Calculated properties

According to r2SCAN meta-GGA, tungsten diarsenide (Cmc21) (uniaxial strain ∥ [001]: -1.5%) has a density of states within about 0.2 eV of the Fermi level of 0.185 states/eV per atom, an energy relative to the unstrained cell of 2.757 meV/atom and a uniaxial stress, positive in tension of -3.399 GPa.

At the DFT-LDA level, Cu2 Fe3 Ir3 (Cmmm) (biaxially strained by -3.6% in the (001) plane) shows a density of states within about 0.2 eV of the Fermi level of 0.987 states/eV per atom, a spin polarisation near the Fermi level of -2.16 % and a largest spin moment on one atom of 2.498 μB.

At the r2SCAN meta-GGA level, La2 Sn3 Zn5 (P-4m2) (at the lattice parameters of La2Zn5Ga3) shows a density of states within about 0.2 eV of the Fermi level of 0.276 states/eV per atom.

At the DFT-LDA level, Cu2 Fe1 Pt3 (P4/mmm) shows a density of states within about 0.2 eV of the Fermi level of 0.692 states/eV per atom, a spin polarisation near the Fermi level of -54.35 % and a largest spin moment on one atom of 3.058 μB.

At the optB88-vdW level, Al4 Lu1 Nb2 (I4/mmm) shows a density of states within about 0.2 eV of the Fermi level of 0.490 states/eV per atom.

According to rSCAN, Cu1 Ga1 Mg4 (I422) (biaxially strained by +2.4% in the (110) plane) has a density of states within about 0.2 eV of the Fermi level of 0.329 states/eV per atom.

At the r2SCAN meta-GGA level, C2 Co1 Pu1 (Amm2) shows a density of states within about 0.2 eV of the Fermi level of 0.610 states/eV per atom, a mean Fermi velocity of 1.006 10⁵ m/s, a spin polarisation near the Fermi level of 79.74 % and a largest spin moment on one atom of 4.550 μB.

According to DFT (PBEsol), Ba1 Ni1 O5 Pd1 Y1 (P4mm) has a density of states within about 0.2 eV of the Fermi level of 0.288 states/eV per atom.

According to r2SCAN meta-GGA, Fe2Ni (P-3m1) has a density of states within about 0.2 eV of the Fermi level of 1.048 states/eV per atom, a spin polarisation near the Fermi level of -71.73 % and a largest spin moment on one atom of 3.085 μB.

According to r2SCAN meta-GGA, V2Cr2C3 (C2/m) has a density of states within about 0.2 eV of the Fermi level of 0.638 states/eV per atom.

According to DFT-LDA, Ge3Si3C2 (Pmm2) (-3.6% uniaxial strain along [001]) has a density of states within about 0.2 eV of the Fermi level of 0.042 states/eV per atom.

According to HSE06 hybrid DFT, Co1 Cu1 In1 (I4mm) (at 8 GPa) has a density of states within about 0.2 eV of the Fermi level of 0.256 states/eV per atom and a mean Fermi velocity of 8.069 10⁵ m/s.